According to r2SCAN+rVV10, the band of the torsion of OH bonded to Si (mixed with the bend of MoH bonded to two N and O; the 2nd highest in wavenumber of 3 such; one mode per cell) at the reacting site after the step O-Mo(NMe2)3* → O-MoH(NMe2)2* + MeN=CH2 (earlier: Mo(NMe2)4 binds at O-H and loses NMe2 as HNMe2) on α-cristobalite SiO2(101) surface with 4.9 single silanol groups per nm² (1.6 nm² cell) (remark: not checked against measurements; the product may have lower forms) has an IR intensity per cell with the field normal to the surface of 0.0 km/mol.